First-principles data

Q: What does DFT-PBEsol give for LaAu [P63/mmc]?
A: The average volume per atom is 29 Å3/atom.